Relaxed structures from a DFT study of the gas-phase ligand exchange SiH2F2 + AlH3 → SiH3F + AlH2F

They can include metastable forms and fragments. Learned potentials proposed many of the starting structures.

The products' complex (1 Al, 2 F, 5 H and 1 Si atoms, singlet), relaxed in ωB97X-D3(BJ):
9
pbc="F F F"
F -0.394 -0.718 0.445
Si 1.254 -0.784 0.149
H 1.446 -0.783 -1.308
H 1.613 -2.088 0.746
F -0.011 1.496 -0.77
Al -1.451 0.861 -0.15
H -2.42 0.213 -1.216
H -1.918 1.469 1.232
H 1.88 0.334 0.872

The reactants' complex (1 Al, 2 F, 5 H and 1 Si atoms, singlet), relaxed in ωB97X-D3(BJ):
9
pbc="F F F"
F 0.731 0.728 0.257
Si 0.975 -0.916 0.102
H 0.276 -1.625 1.176
H 0.821 -1.311 -1.3
F 2.533 -0.988 0.436
Al -1.198 1.075 -0.132
H -1.739 1.62 1.252
H -1.137 1.949 -1.449
H -1.261 -0.531 -0.341
